First-principles data

formula  space group  method  remark  result
HfCo2  Fd-3m  GGA-PBE  -  density of states within about 0.2 eV of the Fermi level 1.317 states/eV per atom; spin polarisation near the Fermi level -3.54 %; largest spin moment on one atom 0.322 μB
InNbC2  P6_3mc  GGA-PBE  -  electron effective mass 0.47 electron masses
Pt2PdNiSi4  Pm  PET-OMat-S (machine-learned potential)  -  volume 14.5 Å³ per atom
ordered WTiSe3.5Te0.5  P3m1  GGA-PBE  doubtful: it includes the strain energy of another functional's geometry  formation energy -0.70 eV per atom
Au4NBr  I-4m2  PET-MAD-S 1.6 (machine-learned potential)  -  volume 19.1 Å³ per atom
PbZnSSe  Amm2  GGA-PBE  -  density of states within about 0.2 eV of the Fermi level 0.270 states/eV per atom; mean Fermi velocity 3.549 10⁵ m/s
PNb2VO10  Pm  r2SCAN meta-GGA  -  computed band gap 1.26 eV
SnMoS2Se2  P3m1  r²SCAN+rVV10  -  density of states within about 0.2 eV of the Fermi level 0.194 states/eV per atom